compound, space group, system, functional, remark, result
SnPtLi2, #216, -, r2SCAN+rVV10, -, energy of formation -0.67 eV per atom
Pt7Ni3Co5, #107, -, r2SCAN, -, volume 13.1 Å³ per atom
LaSc(BO3)2, P21/m, -, "r2SCAN, of the electrons alone, at long wavelengths", -, birefringence 0.118; refractive index 1.943
Al7CuZr4(012), #10, -, r2SCAN, -, surface energy 1.89 J/m²
SnSbTeSI, #166, -, r2SCAN+rVV10, -, density 5.57 g/cm³; cohesive energy 2.99 eV/atom
Cd2Ag2P3S9(0001), #155, -, r2SCAN, -, surface energy 0.03 J/m²
ScHo6Se8(100), #225, -, r2SCAN, -, surface energy 0.58 J/m²
Zn2Ge3Ta2O13, P-1, (011) surface, r2SCAN, perhaps lowered by a distortion, surface energy 0.96 J/m²
Cd20Li3SbSe24, #146, -, r2SCAN+rVV10, -, energy of formation -0.72 eV per atom
Ga16Cu2Ni4Co26Fe14TiGe, #6, -, r2SCAN, -, density 8.69 g/cm³; energy above competing phases 46 meV/atom; cohesive energy 4.44 eV/atom; states at Fermi level 0.32 per eV per atom
Al4CON2(110), #121, -, r2SCAN, -, surface energy 2.26 J/m²
SbB3O6, #173, -, r2SCAN+rVV10, -, density 2.47 g/cm³; energy above competing phases 121 meV/atom; cohesive energy 6.08 eV/atom